First-principles data

crystal  space group  method  result
Sn4Y9Se10  Cmmm  r²SCAN  density 5.73 g/cc; ΔE vs. competing phases 29 meV atom⁻¹; E_coh 5.03 eV per atom; density of states at the Fermi energy 0.37 per eV per atom
Ti4Si2N7  R-3m  r²SCAN  density 4.41 g/cc; E_coh 6.34 eV per atom; density of states at the Fermi energy 0.243 per eV per atom
Al2Zn  P4/nmm  r²SCAN+rVV10  density 4.30 g/cc; ΔE vs. competing phases 20 meV atom⁻¹; E_coh 3.04 eV per atom; density of states at the Fermi energy 0.33 per eV per atom
LaMoO3  Pnma  r²SCAN+U  density 6.98 g/cc; ΔE vs. competing phases -72 meV atom⁻¹
TlPbMn2SeBr5  P21/m  r²SCAN+U+rVV10  density 5.99 g/cc; ΔE vs. competing phases 19 meV atom⁻¹
Pt2PbTe3  P-3m1  r²SCAN+rVV10  density 10.50 g/cc; ΔE vs. competing phases -8 meV atom⁻¹; E_coh 4.20 eV per atom; density of states at the Fermi energy 0.45 per eV per atom
Na2BaO  I4/mmm  r²SCAN  density 2.83 g/cc; ΔE vs. competing phases 27 meV atom⁻¹; E_coh 3.11 eV per atom; density of states at the Fermi energy 0.24 per eV per atom
Re4Os2Ir  P63/mmc  r²SCAN  density 21.72 g/cc; ΔE vs. competing phases 59 meV atom⁻¹; E_coh 7.77 eV per atom; density of states at the Fermi energy 0.64 per eV per atom
LiCa3Al6O12  R3m  r²SCAN  density 2.21 g/cc; ΔE vs. competing phases 87 meV atom⁻¹; E_coh 6.01 eV per atom
TbGeO3F  Cmc2_1  r²SCAN  density 7.31 g/cc; ΔE vs. competing phases 154 meV atom⁻¹
Pd2H3  R-3c  r²SCAN  density 8.98 g/cc; E_coh 3.04 eV per atom; density of states at the Fermi energy 0.177 per eV per atom
WPt2O4  C2/c  r²SCAN  density 12.14 g/cc; ΔE vs. competing phases 64 meV atom⁻¹; E_coh 5.79 eV per atom; density of states at the Fermi energy 0.14 per eV per atom